{"formula": "Sc3SiC", "sg": "Pm-3m, cubic", "xc": "r2SCAN", "mean atomic volume [Å³/atom]": 17}
{"formula": "NH4NaS", "sg": "R-3m", "xc": "r2SCAN+rVV10", "mean atomic volume [Å³/atom]": 12}